Task: estimate the DFT (r2SCAN) result for trigonal Ra3CdNb2O9 (space group P-3m1, trigonal).
Answer: volume 15.1 Å³ per atom

Task: estimate the DFT (r2SCAN) result for Zr3VRu4 (space group P4/mmm).
Answer: mean Bader basin volume (Zr) 12.8 Å³, mean Bader basin volume (V) 10.4 Å³ and mean Bader basin volume (Ru) 20.6 Å³

Task: estimate the r2SCAN+rVV10 shifted to the HSE06 gap result for cubic Rb2CaGeI6 (space group Fm-3m, cubic).
Answer: onset of direct absorption at 10 per μm 3.61 eV, direct absorption at 589 nm 0.00 per μm and efficiency of an ideal solar cell 0.5 μm thick by direct absorption 1.8 %

Task: estimate the r2SCAN+rVV10 result for La4IrTeS2 (space group P2/m).
Answer: unscreened plasma energy of free electrons 2.43 eV, least unscreened plasma energy over polarisations 1.89 eV, lowest plasmon 11.39 eV, sunlight absorbed by an opaque piece 64 %, daylight through a 10 nm film 57 % and width of hyperbolic range 0.00 eV